With DFT-r2SCAN, we obtain for tetragonal F2O2PdSr2 in I4/mmm, tetragonal a theoretical density of 5.58 g/cc, a signed distance to the hull of all other phases (positive above) of 57 meV per atom, a cohesive energy of the solid of 5.00 eV atom⁻¹ and an electronic DOS g(E_F) of 0.38 per eV per atom.

Calculations on trigonal AlMg2ScTe5 in P3m1, trigonal with r2SCAN+rVV10 yield a theoretical density of 4.57 g/cc and a cohesive energy of the solid of 3.60 eV atom⁻¹.

With r2SCAN+rVV10, we obtain for trigonal C2Cs2Pd in P-3m1, trigonal a theoretical density of 4.59 g/cc, a signed distance to the hull of all other phases (positive above) of -7 meV per atom and a cohesive energy of the solid of 4.33 eV atom⁻¹.

With r2SCAN+rVV10, we obtain for Mn5Se2S3 in C2 a theoretical density of 3.93 g/cc, a signed distance to the hull of all other phases (positive above) of 14 meV per atom and a cohesive energy of the solid of 4.21 eV atom⁻¹.

Calculations on tetragonal CuEuFS in P4/nmm, tetragonal with DFT-r2SCAN yield a theoretical density of 6.78 g/cc and a cohesive energy of the solid of 4.73 eV atom⁻¹.

With DFT-r2SCAN, we obtain for CaB2O4 in P63 a theoretical density of 3.34 g/cc, a signed distance to the hull of all other phases (positive above) of 29 meV per atom and a cohesive energy of the solid of 6.60 eV atom⁻¹. In experiments on CaB2O4 (II, Pccn), the density is 2.885 g/cm³ (high-pressure form).

Calculations on rhombohedral Br6Li2Mo in R-3, rhombohedral with r2SCAN+U+rVV10 yield a theoretical density of 4.27 g/cc and a signed distance to the hull of all other phases (positive above) of 18 meV per atom.

With r2SCAN+rVV10, we obtain for monoclinic CdCl3Cs2I in P2_1/m, monoclinic a theoretical density of 3.79 g/cc, a signed distance to the hull of all other phases (positive above) of 41 meV per atom and a cohesive energy of the solid of 2.99 eV atom⁻¹.